First-principles data

Within HSE06 on r2SCAN geometries, an O atom (bonded to 2 In and 1 Zn at 1.88 to 2.09 Å) in amorphous InGaZnO4 generated with a cooling rate of 3 K/ps (defect-free quenched configuration #8) (remark: such values missed their lab check; a learned potential made the glass) is found to have a quadrupole coupling C_Q of ¹⁷O of 5.46 MHz.